Compound	Space group	Theory	Cell volume per atom [Å3/atom]
InKI2	No. 123	r²SCAN	38.5
La3AcTe2	I4mm	r2SCAN+rVV10	32.9